At the DFT-PBEsol level, ordered CuIn$_{0.5}$Ga$_{0.5}$Se$_{2}$ (I$\bar{4}$2m) shows an energy of mixing from CuInSe2 and CuGaSe2 in the P-4m2 structure of -1.661 meV/atom.